First-principles data

Formula, Case, Functional, Remark, Smallest bonded Zn–O distance [Å], Longest Zn-O bond distance [Å]
hydroxylated wurtzite ZnO(0001) (5.6 bridging OH/nm²), "surface Zn atom (bonded to 3 O; 1.4 Å below the adsorbate-free surface's top heavy atom) beside reacted SiH3(NiPr2) (split into C6H16NSi (on O) and H (on Zn)), adsorbate coverage of 0.92 per nm²", r²SCAN+rVV10, the slab has an unscreened polarization field; other products may be lower, 1.93, 1.96